Q: What does PBEsol give for a (100)-oriented film of Al2Ga2Mn3 (≈8-Å-thick layer with the outermost Al substituted by In, indices in the ordered crystal's lattice basis)?
A: The mean distance to the nearest neighbour is 2.529 Å, the height between the outermost atoms is 7.101 Å and the distance from a replaced site to the nearest atom of the rest of the film is 2.714 Å.

Task: estimate the LDA result for germanium-site tin in Ge2OSc4 (I4/mmm, #139) (1 out of 10).
Answer: density of states within about 0.4 eV of the Fermi level 0.783 states/eV per atom